DFT results

InYPbCl6 (space group P-31c) by r2SCAN+rVV10 -> volume per atom 32.0 A^3/atom
RbNaZrTe3 (space group C2/c) by r2SCAN+rVV10 -> nearest-neighbour bond length d(Zr–Te) 2.71 angstrom, nearest-neighbour bond length d(Na–Te) 3.00 angstrom, nearest-neighbour bond length d(Rb–Te) 3.80 angstrom
SnAcRbS3 (space group P21/m) by r2SCAN+rVV10 -> electron effective mass m* 0.55 mₑ
Co3Te4 (space group C2/m) by r²SCAN -> nearest-neighbour bond length d(Co–Te) 2.54 angstrom
Pd4Ni5 (space group I4/mmm) by r²SCAN -> imaginary part of the interband dielectric function at 0.5 eV 88, imaginary part of the interband dielectric function at 0.75 eV 49, imaginary part of the interband dielectric function at 1 eV 38, imaginary part of the interband dielectric function at 1.25 eV 34, imaginary part of the interband dielectric function at 1.5 eV 28, imaginary part of the interband dielectric function at 2 eV 18
Sc8Se (space group P-62m) by r²SCAN -> Re εr at 633 nm wavelength 3.0, absorptive part ε2 of the complex permittivity for 633 nm light 22
MnK2I2Br4 (space group C2/m) by r2SCAN+U+rVV10 -> calculated energy gap 0.00 eV
TaCe2S6 (space group P21/c) by r²SCAN -> electric field gradient Vzz at Ta 9.88 ×10²¹ V/m², electric field gradient asymmetry η at the tantalum nucleus 0.41, magnitude of the Ta quadrupole coupling constant 757 MHz, highest-frequency Ta NQR line 160 MHz
PaGaInCl6 (space group P-31c) by r2SCAN+rVV10 -> magnitude of ms(Pa) with SOC 0.86 μ_B, total spin moment (SOC included) 0.93 μB per formula unit
Sc2YCs3Se6 (space group C2/m) by r2SCAN+rVV10 shifted to the HSE06 gap -> zero-frequency electronic refractive index 2.37, optical dielectric constant 5.60, n(589 nm) 2.55, long-wavelength birefringence 0.091, refractive-index anisotropy at 589 nm 0.142, photon energy at which the direct absorption coefficient reaches 1 μm⁻¹ 3.16 eV
SrPdSe2O6 (space group C2/c) by r²SCAN -> 4d orbital population per Pd atom (occupied states) 8.6, mean energy of the filled palladium 4d states measured from the valence band edge -1.90 eV, 4p orbital population per Se atom (occupied states) 2.1, mean energy of the filled selenium 4p states measured from the valence band edge -5.75 eV, 2p orbital population per O atom (occupied states) 4.9, mean energy of the filled oxygen 2p states measured from the valence band edge -3.72 eV
Cu2Ra2O3 (space group C2/m) by r²SCAN -> 3d orbital population per Cu atom (occupied states) 9.5, mean energy of the filled copper 3d states measured from the valence band edge -1.81 eV, 2p orbital population per O atom (occupied states) 5.3, mean energy of the filled oxygen 2p states measured from the valence band edge -2.88 eV
manganotantalite (Ta2MnO6) by r2SCAN+U -> n-type DOS effective mass 5.8 mₑ, conduction-band effective DOS at 300 K 3.5e+20 cm^-3, separation between the lowest conduction band and the next one of the same spin 0.00 eV, effective mass (holes) 6.4 mₑ, DOS effective mass m*_DOS (holes) 11 mₑ, valence band effective density of states Nv at 300 K 9.3e+20 cm^-3
Ba6PtAgIn (space group P312) by r²SCAN -> 5p orbital population per Ba atom (occupied states) 6.0, EF-referenced center of mass of the occupied Ba 5p partial DOS -14.60 eV, 5d orbital population per Pt atom (occupied states) 9.5, EF-referenced center of mass of the occupied Pt 5d partial DOS -3.16 eV, 4d orbital population per Ag atom (occupied states) 9.9, EF-referenced center of mass of the occupied Ag 4d partial DOS -5.25 eV
Sc6P5Se (space group C2/m) by r²SCAN -> formation energy per atom -1.77 eV atom⁻¹
GaHfRh2 (space group Fm-3m) by r²SCAN -> N(EF) 0.69 per eV per atom